## h-BN in P63/mmc, -1.5% biaxial strain in the (0001) plane
DFT (LDA) results
strain-induced change in total energy: 14.44 meV per atom
mean biaxial stress (tension positive): -18.27 GPa

## HgSnCO in R3m, +1.8% shear strain between [1-100] and [0001]
WC results
strain-induced change in total energy: 0.576 meV per atom
shear stress: 0.621 GPa